Calculated properties

We ran r2SCAN on tetragonal FeGa₂Al (P4₂/m, No. 84) and found that its volume is 15.4 Å³/atom.
When orthorhombic BaZrSeS₂ (Pnma, No. 62) is calculated with r2SCAN+rVV10, the magnetic moment is 0.00 μB/atom.
When monoclinic Sr₃BiO₅ (Cc, No. 9) is calculated with r2SCAN, the theoretical band gap is 2.35 eV.
When rhombohedral Tl₂SrAs₂O₇ (R3̄m, No. 166) is calculated with AFQMC on cohesion (with the RPA's size correction), the cohesive energy by AFQMC is 4.29 eV per atom and the share of the cohesive energy that comes from correlation is 48 %.
We ran r2SCAN+U on triclinic MgPO₄ (P1̄, No. 2) (spin-restricted) and found that its density is 2.93 g/cm³.
When CuCd3Os4O14 (C2) is calculated with r2SCAN+U, the formation energy is -1.25 eV/atom.
We ran r2SCAN+U+rVV10 on triclinic Mn(O₂)(SO₄)·7H₂O (P1̄, No. 2) and found that its shear modulus is 11 GPa and its Young's modulus is 30 GPa.
When monoclinic Co₂Ru₅ (C2/m, No. 12) is calculated with r2SCAN, the volume is 12.8 Å³/atom.
We ran r2SCAN on the (151) surface of Li5MgNi2ScIrO10 (C2) (remark: may be polar) and found that its surface energy is 1.02 J/m2.
We ran r2SCAN on orthorhombic Ca₄Ga₅As (Immm, No. 71) and found that its density is 4.08 g/cm³, its energy above competing phases is 226 meV/atom, its cohesive energy is 3.11 eV/atom and its states at Fermi level is 0.50 per eV per atom.
We ran r2SCAN on hexagonal Ni₂ZrGe (P6₃/mmc, No. 194) and found that its theoretical band gap is 0.00 eV.
When cubic Zr₃N (Im3̄, No. 204) is calculated with r2SCAN, the density is 6.34 g/cm³, the energy above competing phases is 225 meV/atom, the cohesive energy is 6.28 eV/atom and the states at Fermi level is 0.74 per eV per atom.
When triclinic RbCuCoF₆ (P1, No. 1) is calculated with r2SCAN+U, the magnetic moment is 0.00 μB/atom.
We ran r2SCAN on tetragonal ScHf₂TiGe₂ (P4̄m2, No. 115) and found that its shear modulus is 77 GPa and its Young's modulus is 191 GPa.
We ran r2SCAN+DMFT at 600 K with a fixed double counting, paramagnetic on MnNi3Si8 (Pm-3m) (double counting: fixed, bands: r2scan, kelvin: 600) and found that its paramagnet's gap by DMFT is 0.0 eV, its mass enhancement by DMFT is 1.41, its electronic heat capacity coefficient γ by DMFT, per formula unit is 15.8 mJ/(mol K²), its paramagnet's largest lasting local moment along one axis by DMFT is 0.48 μB and its largest instantaneous local moment along one axis by DMFT is 1.77 μB.
When monoclinic RbN (P2₁/m, No. 11) is calculated with r2SCAN, the volume is 38.5 Å³/atom.